Calculated properties

Compound, Space group, System, Theory, Result
ordered Ba0.5Sr0.5Zr0.5Ti0.5O3, Pmm2, under biaxial strain of +4.5% in the (001) plane, HSEsol, calculated energy band gap 3.64 eV
TiTa2V5C4, P3m1, -1.5% biaxial strain in the (0001) plane, DFT (PBEsol), average DOS within approximately ±0.4 eV of the Fermi level 0.611 states/eV per atom; E_strained − E_unstrained 8.730 meV/atom; mean in-plane normal stress in the tension-positive convention -8.255 GPa